[GGA-PBEsol] GaO4Ta [C2, No. 5] (remark: doubtful: it includes the strain energy of another functional's geometry): energy per atom referenced to the P3121 atomic arrangement = -10.25 meV per atom